a collision-limit estimate on ωB97M(2)//PBE0-D3(BJ) run on gas-phase reaction ZnMe(SMe) → ZnMe + SMe (remark: not checked against measurements) finished: log10 of an upper bound on the high-pressure rate constant in s⁻¹ (200 °C) = -19.3, log10 of an upper bound on the high-pressure rate constant in s⁻¹ (300 °C) = -12.9, log10 of an upper bound on the high-pressure rate constant in s⁻¹ (400 °C) = -8.3